crystal & system & method & remark & result \\
\hline
Si vacancy with added H near the interface of SiO2 on 4H-SiC(11-20) & 2.3 Å into the 4H-SiC from interface 1 & HISS & one site in one model; the same calculation in HSE06 missed its lab check & thermodynamic transition level ε(-1/-2) relative to the 4H-SiC valence band maximum 2.86 eV; thermodynamic transition level ε(-2/-3) relative to the 4H-SiC valence band maximum 3.56 eV \\
near-interface oxygen interstitial in Al$_{2}$O$_{3}$/4H-SiC(0001) & 5.2 Å into the amorphous Al2O3 from interface 2, the C face, (000-1), of 4H-SiC against Al2O3, bonded to 2 Al at charge 0, bonded to 3 Al at charge -2 & TASK & one site in one model; one charge is only metastable; its depth differs with its charge; the same calculation in HSE06 missed its lab check & thermodynamic transition level ε(-1/-2) relative to the 4H-SiC valence band maximum -0.67 eV \\